{"compound": "Li2Mg3Si2", "space_group": "R3m", "method": "r2SCAN meta-GGA", "calculated band-gap energy [eV]": 0.2}
{"compound": "Th3SiBi2", "space_group": "Fddd", "method": "r2SCAN meta-GGA", "average volume per atom [Å3/atom]": 32}
{"compound": "Ti3Te4", "space_group": "P63/m", "system": "(10-11) surface", "method": "r2SCAN meta-GGA", "WF [eV]": 4.5}
{"compound": "β-B2O3", "space_group": "Cmc21", "method": "diffusion Monte Carlo on cohesion (with LDA's fixed nodes, against r2SCAN)", "change in cohesive energy on going from DFT to diffusion QMC [eV atom⁻¹]": 0.00}
{"compound": "ZrNbC2", "space_group": "R-3m", "method": "linear response in r2SCAN", "λep (r2SCAN)": 0.64}
{"compound": "CuBe2GaSe4", "space_group": "I-4", "method": "r2SCAN meta-GGA", "G-modulus [GPa]": 43, "elastic modulus [GPa]": 109}
{"compound": "Tl2SnSe5", "space_group": "I4/mcm", "method": "r2SCAN+rVV10", "average volume per atom [Å3/atom]": 27}
{"compound": "Al5O3N3", "space_group": "Pmm2", "method": "derived from diffusion Monte Carlo on cohesion (with LDA's fixed nodes) and from the RPA on formation and cohesion (on r2SCAN's orbitals)", "RPA underestimation of the cohesive energy [eV atom⁻¹]": 0.25}
{"compound": "Mn2VGa", "space_group": "Fm-3m", "method": "the RPA on a reaction (on r2SCAN's orbitals)", "RPA energy release (−ΔE) for the N2 uptake reaction [eV per molecule]": 4.36}
{"compound": "Ti5ON4", "space_group": "Immm", "method": "PBEsol+DMFT at 600 K with a fixed double counting, paramagnetic", "Eg (DMFT, paramagnetic) [eV]": 0.0, "DMFT mass enhancement": 1.25, "γ per formula unit (DMFT) [mJ/(mol K²)]": 15.1, "equal-time local moment from DMFT [μ_B]": 1.468, "long-time μ_loc (DMFT) [μ_B]": 0.16}
{"compound": "ordered VW0.5Mo0.5", "space_group": "F-43m", "method": "r2SCAN meta-GGA", "mass density [g/cc]": 10.95, "energy above the convex hull of competing phases [meV per atom]": 18, "cohesive energy Ec [eV atom⁻¹]": 5.83, "density of states at the Fermi energy [per eV per atom]": 0.89}
{"compound": "Fe10GaB3", "space_group": "Fm-3m", "method": "r2SCAN meta-GGA", "maximum local moment m_max [μ_B]": 2.57, "magnetization [T]": 1.82, "spin polarization ratio at the Fermi energy (absolute value) [%]": 26, "energetic preference for ferromagnetism over the lowest-lying alternative ordering [meV per magnetic atom]": 162}